{"compound": "AuKCl2", "space_group": "P6_3/mmc, #194", "method": "DFT-PBEsol", "mean electronic dielectric constant ε_∞": 2.435, "long-wavelength refractive index n_∞ averaged over polarisation directions": 1.560, "n_e − n_o": 0.248}
{"compound": "BaLiN", "space_group": "P4_2/mmc, #131", "method": "PET-MAD-S 1.6 (machine-learned potential)", "polycrystalline shear modulus in the Voigt-Reuss-Hill approximation [GPa]": 17.69, "Hill Young's modulus E_H [GPa]": 47.42, "C11 [GPa]": 84.98, "C12 [GPa]": 19.41, "C13 [GPa]": 36.09, "C33 [GPa]": 98.81}
{"compound": "AlTlCl2F4", "space_group": "C2/m, #12", "method": "DFT-PBEsol", "polycrystalline shear modulus in the Voigt-Reuss-Hill approximation [GPa]": 21.62, "Hill Young's modulus E_H [GPa]": 50.13, "ν_VRH": 0.159, "polycrystalline longitudinal sound velocity [km/s]": 3.322, "polycrystalline transverse sound velocity [km/s]": 2.115}
{"compound": "BaGa2Se4", "space_group": "Cccm", "method": "r2SCAN+D4", "average volume per atom [Å³/atom]": 28.8}
{"compound": "CdAgLaSb2", "space_group": "P3m1, #156", "method": "RPA@r2SCAN", "formation energy from the elements [eV atom⁻¹]": -0.58}
{"compound": "MoZr2C2N", "space_group": "P-3m1, #164", "method": "DFT-HSE06", "remark": "doubtful: it includes the strain energy of another functional's geometry", "formation energy from the elements [eV atom⁻¹]": -0.97}
{"compound": "Ru2FeLaSr2O9", "space_group": "P-3m1, #164", "method": "vdW-DF-C09", "density of states within about 0.4 eV of the Fermi energy [states/eV per atom]": 0.390, "electron spin polarization in an energy window around E_F [%]": 2.08, "maximum local spin moment [Bohr magnetons]": 3.653}
{"compound": "L10 FeNi", "space_group": "P4/mmm, #123", "system": "biaxial ε_∥ = +0.5%, (110) plane", "method": "DFT-r2SCAN", "lowest optical phonon frequency at Γ (imaginary shown as negative) [1/cm]": 208.1}
{"compound": "ZnTiZr", "space_group": "I4mm, #107", "method": "MS-B86bl", "density of states within about 0.2 eV of the Fermi energy [states/eV per atom]": 0.985, "Fermi-surface average of v_F [10⁵ m/s]": 2.861}
{"compound": "TiPb2F8", "space_group": "C2/m, #12", "method": "TASK", "remark": "doubtful", "electron effective mass [mₑ]": 7.85}
{"compound": "GaV2C", "space_group": "P6_3/mmc, #194", "system": "biaxial ε_∥ = -1.5%, (0001) plane", "method": "r2SCAN+SOC", "average volume per atom [Å³/atom]": 11.6}
{"compound": "Pb5SrTe6", "space_group": "C2/m, #12", "system": "biaxial ε_∥ = +1.5%, (010) plane", "method": "DFT-r2SCAN", "lattice constant a [Å]": 8.170, "b lattice parameter [Å]": 13.79, "c-axis lattice parameter [Å]": 8.166, "density [g/cm^3]": 7.232, "mean nearest-neighbor separation [Å]": 3.272, "smallest first-neighbour distance of strontium [Å]": 3.329}